compound  case  theory  remark  result
CH3CH(CH2)O adsorbed on the (131) surface of C54-phase TiSi2 with mixed Si/Ti termination (lattice parameters a < b < c)  -  RPBE//rev-vdW-DF2  the same calculation in rev-vdW-DF2 missed its lab check  reaction energy to form it from the gases CH4, H2O and H2 1.94 eV
gaseous SnF3I⁺  doublet, cation of: trifluoroiodotin  ωB97X-D3(BJ)  -  centre-to-ligand Sn–F distance 1.864 Å; interatomic distance d(Sn-I) 2.758 Å; narrowest F–Sn–F angle 114 degrees; largest fluorine–tin–fluorine bond angle 117 degrees; minimum F-Sn-I angle 98 degrees; largest F–Sn–I bond angle 105 degrees
β-Ga2O3  substitutional La on the Ga site (La_{Ga}), Ga(oct) site, charge state 0, [defect] = 1 × 10²⁰ cm⁻³  r²SCAN + T-matrix and Boltzmann transport  this method missed its lab check; the longest shear waves are probably too slow  average phonon-defect scattering rate at 1 THz 4.5 ns⁻¹
gas-phase EI fragmentation pathway MgF(OH) + e⁻ → Mg(OH) + F⁺ + 2e⁻  -  CCSD(T)//ωB97X-D3(BJ)  not checked against measurements  thermochemical threshold E_th(0 K) 23.42 eV
freestanding HfO2 membrane with (111) faces and 5 cation layers, derived from the polar oIII polymorph (Pca2_1)  polar c axis, coverage of 6 H2O per 45 Å² on each face  PBEsol on r²SCAN+rVV10 geometries  not checked against measurements; some molecules are loosely bound and turn easily; sensitive to the arrangement of H  vacuum level step across the film (positive-polarization side minus negative-polarization side) -2.80 eV
gas-phase reaction CH2CCHC(CH2)OH → CH2CCCCH2 + H2O  -  transition-state theory on PBE0-D3(BJ) with Lindemann falloff  the same calculation in ωB97M-V missed its lab check on main-group rates  lg(k/s⁻¹) at 300 °C in 100 Pa of N2 -15.1
gas-phase reaction YCp2(iBu) → YCp2 + iBu  -  a collision-limit estimate on CCSD(T)//PBE0-D3(BJ)  not checked against measurements; the program warned about an electronic state  log₁₀ of the upper-bound high-pressure-limit rate coefficient in s⁻¹ at 200 °C -11.0; log₁₀ of the upper-bound high-pressure-limit rate coefficient in s⁻¹ at 300 °C -5.4; log₁₀ of the upper-bound high-pressure-limit rate coefficient in s⁻¹ at 400 °C -1.5
HNiPr2 adsorbed on the α-cristobalite SiO2 (101) surface (4.9 single silanols nm⁻²)  molecular adsorption, coverage 0.61 nm⁻²  r²SCAN+rVV10  -  shortest hydrogen bond donated by surface O-H groups, H···N distance 1.58 Å; maximum change in C–N bond length upon adsorption 0.020 Å
oxygen vacancy near the Al2O3/GaN(0001) interface  GaN(0001)/a-Al2O3, Ga face, interface 1, 3.1 Å into a-Al2O3, site coordinated by 3 Al  hybrid DFT (HSE06)  one site in one model; not converged with the cell's size; a lower structure may be missing; this method missed its lab check; includes rebonding  ΔQ (+2/0) 14.6 amu^½ Å
initially clean AlN(10-10) with 9.7 adsorbed HCl molecules per nm²  reaction HCl(g) → HCl(surface, split or whole), surface unit cell of 0.93 nm²  r²SCAN+rVV10  not checked against measurements; a rebuilt layer, which a real surface needn't reach  mean energy of reaction for building up this coverage from zero -2.34 eV; mean reaction energy between 6.5 nm⁻² and this coverage -0.50 eV
substitutional N at the O site in a-InGaZnO with In:Ga:Zn = 1:1:4  at an O site with original Zn–O bond lengths of 1.99, 2.03, 2.04 and 2.09 Å  HSE06 (relaxed in HSE06)  a learned potential made the glass; not checked against measurements, and a related check on crystals missed; one site in one model  effective correlation energy U_eff -0.17 eV
Zr-doped Pca21 HfO2, 50% of cation sites, with (100)-layered dopants occupying adjacent cation planes in sequence  cell and ions relaxed to zero stress, Hf16Zr16O64 cell, single-domain state, 1 along the long axis, 3 along P measured from the fluorite phase  r²SCAN+rVV10  not checked against measurements  elastic constant C44 94 GPa; elastic constant C55 96 GPa; elastic constant C66 135 GPa